DFT results

According to DFT-r2SCAN, a free-standing 4.12 nm thick (001) film of niobium arsenide NbAs (I4₁md) (28-atomic-layer slab with different top and bottom surfaces, top terminated by Nb, at 300 K, in-plane transport along the better-conducting <100> direction, site-projected within atomic spheres) (remark: magnetic here, unlike the bulk, perhaps spuriously; very sensitive to the Fermi level) has a share of the ballistic conductance carried by surface states (over 75% of their weight within 5 Å of the surface) of 35 %.